Simulation summary

Compound & Symmetry & Case & Theory & Result \\
\hline
hexagonal SrCuSn & P6$_{3}$/mmc & at the lattice parameters of SrCuGe & DFT (PBEsol) & density of states within about 0.2 eV of the Fermi level 0.676 states/eV per atom; Drude plasma energy (mean over directions) 5.041 eV; Drude plasma energy (in the basal plane) 6.091 eV; Drude plasma energy (along c) 1.427 eV; resistivity times mean free path, ρλ (mean over directions) 14.24 10⁻¹⁶ Ω m²; resistivity times mean free path, ρλ (in the basal plane) 10.25 10⁻¹⁶ Ω m² \\
hexagonal HfTaNi$_{6}$ & P$\bar{6}$m2 & - & HSE06 hybrid DFT & density of states within about 0.2 eV of the Fermi level 0.258 states/eV per atom; shear modulus (Hill average) 96.80 GPa; Young's modulus (Hill average) 253.0 GPa; elastic constant C11 376.1 GPa; elastic constant C12 147.9 GPa; elastic constant C13 132.4 GPa \\
orthorhombic AgInSn & Ima2 & - & vdW-DF-C09 & density of states within about 0.2 eV of the Fermi level 0.410 states/eV per atom \\
tetragonal SrAuIn$_{2}$Ge & I4mm & - & DFT (PBEsol) & density of states within about 0.2 eV of the Fermi level 0.268 states/eV per atom; Drude plasma energy (mean over directions) 4.491 eV; Drude plasma energy (in the basal plane) 5.106 eV; Drude plasma energy (along c) 2.893 eV; resistivity times mean free path, ρλ (mean over directions) 21.94 10⁻¹⁶ Ω m²; resistivity times mean free path, ρλ (in the basal plane) 17.12 10⁻¹⁶ Ω m² \\
tetragonal nickel monoboride & I4$_{1}$/amd & - & optB88-vdW & density of states within about 0.2 eV of the Fermi level 0.608 states/eV per atom \\
trigonal TiMoSe$_{3}$Te & P3m1 & - & DFT-LDA & density of states within about 0.2 eV of the Fermi level 0.392 states/eV per atom \\
trigonal MoPd$_{2}$Au$_{2}$ & P$\bar{3}$m1 & - & r2SCAN+SOC & density of states within about 0.2 eV of the Fermi level 0.756 states/eV per atom \\
orthorhombic YZn$_{2}$GaAl & Imm2 & - & DFT (PBEsol) & density of states within about 0.2 eV of the Fermi level 0.194 states/eV per atom; shear modulus (Hill average) 57.93 GPa; Young's modulus (Hill average) 142.9 GPa; Drude plasma energy (mean over directions) 4.348 eV; resistivity times mean free path, ρλ (mean over directions) 22.65 10⁻¹⁶ Ω m²; Poisson's ratio (Hill average) 0.233 \\